Simulation summary

Calculations on the (1 0 0) facet of orthorhombic Mo3Ti (#65) (film thickness 9.4 Å) with r2SCAN yield an average DOS within approximately ±0.2 eV of the Fermi level of 0.948 states/eV per atom.
With HSE06, we obtain for tetragonal ScYTe (#129) a theoretical band gap of 0.0 eV.
With HSE06, we obtain for a hafnium atom occupying a titanium lattice site (Hf_Ti) in cubic TiSiO4 (#216) (25% Hf substitution) a length of lattice vector a of 7.950 Å, an average nearest-neighbor distance at the 4-coordinate dopant site of 1.920 Å and a relative change in mean atomic volume of 3.126 %.
With HSE06, we obtain for a neutral Ac interstitial in AcOH (R-3m) (24-atom cell) a theoretical max. energy gap near EF of 2.720 eV, a theoretical ε(lowest unoccupied) − ε(highest occupied) of 0.000 eV, a total magnetization of the cell of 0.999 μB and a highest spin moment of any atom of 0.137 μB.
Calculations on the (1 0 0) facet of orthorhombic ZrMgN2 (#62) (film thickness 9.6 Å) with HISS (remark: doubtful: it includes the strain energy of another functional's geometry) yield a surface formation energy of 1.6 J/m^2.
Calculations on a neutral aluminum vacancy (V_Al) in tetragonal AlPt2Cr (#123) (simulation box of 32 atoms) with r²SCAN+rVV10 yield an average DOS within approximately ±0.4 eV of the Fermi level of 0.513 states/eV per atom, a spin polarization around the Fermi energy of 43.48 %, a total magnetization of the cell of 31.17 μB and a highest spin moment of any atom of 3.509 μB.
With rev-vdW-DF2, we obtain for a slab model of the (11-20) surface of HfTe (~7 Å thick) a CBM depth below vacuum of 3.7 eV.
With PBEsol, we obtain for an arsenic atom occupying a sulfur lattice site (As_S) (5-fold site) in monoclinic Ba2SiO2S2 (#11) (1 of 8 replaced) a total magnetization of the cell of 1 μB and a highest spin moment of any atom of 0.336 μB.
Calculations on Zn4SiGeO8 (I-4) with r2SCAN yield an average volume per atom of 12 A^3/atom.
Calculations on a (100) film of RhPdAs (about 8 Å thick (on the ordered crystal's own axes), with Co for the outermost Rh) with PBEsol+DMFT yield a largest lasting magnetic moment of any d shell in the paramagnetic regime of 0.584 μB, a maximum equal-time d-shell moment of 1.516 μB and a quasiparticle mass enhancement 1/Z of 1.596.
With PBEsol, we obtain for the (3 1 1) facet of simple cubic Po (film thickness 11.9 Å) an average DOS within approximately ±0.2 eV of the Fermi level of 0.517 states/eV per atom.
With PBEsol, we obtain for a neutral Ce vacancy in CeCr2CSi2 (P4/mmm) (24-atom cell, from the pure elements) a formation energy E_f of 4.9 eV.